Simulation summary

Experimentally, Li3PO4 (phase not stated) has a formation enthalpy of -2095.8 kJ/mol (298.15 K). According to SevenNet-0 (machine-learned potential), lithium phosphate [I-42m, tetragonal] has a formation energy from the elements of -2.42 eV per atom.
According to vdW-DF-C09, Pb2MnNSb [P4/mmm, tetragonal] (remark: not the ground state) has an electronic density of states near the Fermi level (within about 0.2 eV) of 0.540 states/eV per atom, a spin polarisation in the vicinity of the Fermi level of -1.18 % and a largest on-site spin moment of 3.817 μB.
At the r²SCAN level, D022 niobium trialuminide shows a formation energy from the elements of -0.49 eV per atom.
According to AM05, a sheet of hafnium zirconium tantalum sulfide HfZrTaS6 has a calculated band-gap energy of 0.00 eV.
According to HSE06, the lanthanum bismuth oxide LaBiO4 [C2/c, monoclinic] (uniaxially strained by -0.5% along [010]) has a maximum first-shell bond length around bismuth of 2.335 Å and a mean strain normal to the load axis of 0.121 %.
At the rMGGAC level, the barium platinum copper germanide Ba2Pt4CuGe3 [P-4m2, tetragonal] shows an electronic density of states near the Fermi level (within about 0.2 eV) of 0.553 states/eV per atom.
At the rVV10 level, C12H12CrO6 [R3, rhombohedral] (under 1 GPa) shows a calculated band-gap energy of 3.13 eV.
According to HSE06, Sr3LiPd3 intermetallic [Cmcm, orthorhombic] (applied [010]–[100] shear of +5.4%) has an electronic density of states near the Fermi level (within about 0.4 eV) of 0.353 states/eV per atom, a strain energy of 5.066 meV per atom and a τ of 1.160 GPa.